| Crystal | Case | Functional | Zn–C distance (bond formed in the reaction) [Å] | Zn–C Mayer BO (bond made in the reaction) |
|---|---|---|---|---|
| the reactant complex of the gas-phase ligand exchange Ta(CH3)3Cl2 + Zn(C2H5)2 → Ta(C2H5)(CH3)2Cl2 + Zn(C2H5)(CH3) | singlet | ωB97X-D3(BJ) | 3.26 | 0.04 |
| the reactant complex of the gas-phase ligand exchange W(CH3)6 + Zn(C2H5)2 → W(C2H5)(CH3)5 + Zn(C2H5)(CH3) | singlet | ωB97X-D3(BJ) | 3.09 | 0.05 |
| the reactant complex of the gas-phase ligand exchange Ga(C2H5)(CH3)2 + Zn(C2H5)2 → Ga(C2H5)2(CH3) + Zn(C2H5)(CH3) | singlet | ωB97X-D3(BJ) | 2.84 | 0.08 |